Calculated properties

- intermetallic MgTiAuLi (space group F-43m, cubic): r²SCAN+SOC formation energy -0.37 eV per atom